First-principles data

compound  symmetry  system  method  remark  top zone-centre optical mode [1/cm]
Ge2BiSbS5  Cm  on the lattice of Ge2BiSbSe5  PBEsol  without LO-TO splitting  297